Calculated properties

InAlO₃ (space group R3m, rhombohedral), -3.6% biaxial strain in the (11-20) plane
functional: PBEsol
strain energy per atom: 27.10 meV per atom
average in-plane stress (tensile positive): -10.54 GPa

Li₂O (space group Pnma, orthorhombic), +0.5% uniaxial strain along [010]
functional: rigid-ion Morse (force field)
strain energy per atom: 0.079 meV per atom
σ (uniaxial, tension positive): 0.649 GPa

Y4Te3S4 (space group C2/m), +3.6% shear strain between [100] and [010]
functional: PBEsol
strain energy per atom: 2.795 meV per atom
shear stress τ: 0.931 GPa

SnSi₂Ge₃ (space group I4̄m2, tetragonal), +2% uniaxial strain along [001]
functional: WC
strain energy per atom: 2.575 meV per atom
σ (uniaxial, tension positive): 1.823 GPa

hexagonal GeSb₄Te₇ (space group P3̄m1, trigonal), +2.4% uniaxial strain along [1-100], other dimensions held
functional: r²SCAN+rVV10
strain energy per atom: 4.512 meV per atom
σ (uniaxial, tension positive): 1.853 GPa

Cd₂Zn₃Se₃Te₂ (space group R3m, rhombohedral), +0.5% biaxial strain in the (11-20) plane
functional: r²SCAN
strain energy per atom: 0.403 meV per atom
average in-plane stress (tensile positive): 0.468 GPa

Ag2SnPbBr6 (space group Cm), -1% biaxial strain in the (001) plane
functional: r²SCAN
strain energy per atom: 0.454 meV per atom
average in-plane stress (tensile positive): -0.204 GPa

Ti5MoCo4 (space group P4/mmm), +0.75% biaxial strain in the (110) plane
functional: EAM (force field)
strain energy per atom: 1.238 meV per atom
average in-plane stress (tensile positive): 1.751 GPa

Ga₂Al₅P₄Sb₃ (space group R3m, rhombohedral), +3% biaxial strain in the (11-20) plane
functional: SevenNet-l3i5 (machine-learned potential)
strain energy per atom: 15.42 meV per atom
average in-plane stress (tensile positive): 3.255 GPa

CoAuCu (space group P3m1, trigonal), +1% biaxial strain in the (11-20) plane
functional: MACE-MPA-0 (machine-learned potential)
strain energy per atom: 1.883 meV per atom
average in-plane stress (tensile positive): 2.138 GPa

B2NP (space group P3m1), +2% biaxial strain in the (10-10) plane
functional: LDA
strain energy per atom: 12.36 meV per atom
average in-plane stress (tensile positive): 11.56 GPa

GaAl₂As₃ (space group P3m1, trigonal), +2.4% biaxial strain in the (11-20) plane, other dimensions held
functional: PBEsol+D3
strain energy per atom: 14.02 meV per atom
average in-plane stress (tensile positive): 3.898 GPa